Computed values

rev-vdW-DF2 gives the band of the Si-Cl stretch of Cl bonded to Si (one mode per cell) at the reacting site after the step O-SiMe3* + SiH2Cl2 → O-SiH2Cl* + SiMe3Cl (earlier: SiMe3(NMe2) binds at O-H and loses NMe2 as HNMe2) on α-cristobalite SiO<sub>2</sub>(101) slab bearing 4.9 single silanols (≡Si-OH) per square nanometer of surface (cell area 1.6 nm²) (remark: such values missed their lab check in r2SCAN+rVV10; the product may have lower forms) a harm. freq. of 504 cm^-1.
PBEsol predicts that the band of the bend of OH bonded to two Hf (the 2nd highest in wavenumber of 5 such; one mode per cell) at the reacting site before the step O-HfCl3* + H2O → O-HfCl2(OH)* + HCl (earlier: HfCl4 binds at O-H and loses Cl as HCl) on amorphous HfO<sub>2</sub> slab bearing 6.7 OH per square nanometer of surface (cell area 1.2 nm²) (remark: such values missed their lab check in r2SCAN+rVV10; one small patch, and a learned potential made the glass) has a harm. freq. of 958 cm^-1.
PBEsol predicts that the band of the twist of NH2 bonded to Hf and Si (the highest in wavenumber of 3 such; one mode per cell) at the reacting site after the step N-H* + HfBr4 → N-HfBr3* + HBr on β-Si<sub>3</sub>N<sub>4</sub>(0001) with surface densities of 6.0 nm⁻² for NH<sub>2</sub> and 6.0 nm⁻² for NH (cell area 1.5 nm²) (remark: such values missed their lab check in r2SCAN+rVV10; the product may have lower forms) has a harm. freq. of 925 cm^-1.
r2SCAN+rVV10 predicts that the band of the antisymmetric Zn-O stretch of O bonded to Hf and two Zn (one mode per cell) at the reacting site before the step O-H* + O-HfCl3* → (O)2HfCl2* + HCl (earlier: HfCl4 binds at O-H and loses Cl as HCl) on amorphous InGaZnO<sub>4</sub> slab bearing 6.9 OH per square nanometer of surface (cell area 1.2 nm²) (remark: such values missed their lab check in r2SCAN+rVV10; one small patch, and a learned potential made the glass; less sure, as it couples to atoms that were held) has a harm. freq. of 449 cm^-1 and a vibrational wavenumber in the harmonic approximation with hydrogen exchanged for deuterium of 446 cm^-1.
PBEsol gives the band of the bend of SiH bonded to Ge and two Si (mixed with the wag of PH2 bonded to Ge; 3 modes per cell) at the reacting site after the step PH3(g) → PH2* + H* (at two bonded surface atoms (bare Ge and bare Ge)) on H-terminated Si(110) (apart from the reaction site) (cell area 1.3 nm²) (remark: the product may have lower forms) an intensity-weighted average harmonic wavenumber of 598 cm^-1.
HSE06 at r2SCAN's lattice predicts that B on Ga's site next to interstitial N in wurtzite GaN (space group P63mc) (charge +2, Cs symmetry, local vibrational mode: the highest of 11, shared by the defect's B and N) has a harm. freq. of 1375 cm^-1.
PBEsol gives the band of the bend of OH bonded to three Al (the lower in wavenumber of 2 such; one mode per cell) at the reacting site after the step O-SiMe3* + Al2Me6 → O-Al2Me5* + SiMe4 (earlier: SiMe3(NMe2) binds at O-H and loses NMe2 as HNMe2) on hydroxylated α-Al2O3(0001), with 15.3 bridging OH per nm² (1.4 nm² cell) (remark: such values missed their lab check in r2SCAN+rVV10; the product may have lower forms; less sure, as it couples to atoms that were held) a harm. freq. of 862 cm^-1.